Calculated properties

We ran r²SCAN+rVV10 on hexagonal dicalcium stannide (Ca₂Sn) (P6̄2m, no. 189) and found that its formation energy is -0.75 eV per atom. When monoclinic NaCaNd₃GeS₄ (Cm, no. 8) is calculated with r2SCAN, the formation energy is -1.94 eV per atom. When In2Se5 (C2) is calculated with rev-vdW-DF2, the formation energy is -0.32 eV per atom. When Cu4Al4PSe6Br (F-43m) is calculated with PBEsol, the formation energy is -0.55 eV per atom.